r2SCAN meta-GGA predicts that a Ga atom (bonded to 4 O; to 5 O without the defect; 2.38 Å from the defect) at an O vacancy holding one H (charge +1; as H on metal; the missing O was bonded to 3 In and 1 Ga; nearest metals In at 2.1 Å, In at 2.3 Å, In at 2.3 Å, Ga at 2.4 Å and Ga at 3.7 Å) in In-Ga-Zn oxide (amorphous, 3:2:1 metal atomic ratio) (remark: not checked against measurements; a learned potential made the glass; without the cell's charged background, about 0.2 eV higher per unit of positive charge; with the core hole its sign may differ) has an initial-state Ga 1s binding-energy shift (relative to its element's mean in the defect-free film) of 0.05 eV and an initial-state Ga 1s binding-energy shift (relative to the same atom without the defect) of 0.07 eV.
HSE06 on r²SCAN geometries predicts that a Zn atom (bonded to 4 O; 3.84 Å from the defect) at an O vacancy holding one H (charge -1; as H on metal; the missing O was bonded to 1 In, 1 Ga and 2 Zn; nearest metals In at 2.0 Å, Zn at 2.0 Å, Zn at 2.1 Å, Ga at 2.2 Å and Zn at 3.4 Å) in In-Ga-Zn oxide (amorphous, 1:1:2 metal atomic ratio) (remark: such values missed their lab check; a learned potential made the glass; metals trap two of the electrons, and in HSE06 such forms are almost never as stable as charge +1) has a quadrupole coupling C_Q of ⁶⁷Zn of 25.3 MHz.